DFT results

[r2SCAN meta-GGA] CsKCu2Cd2S4 [Cmm2] (remark: doubtful: the cell and its end members may not have kept one structure): ΔE_mix vs. Cmme CsCuCdS2 and Cmme KCuCdS2 = 7.297 meV per atom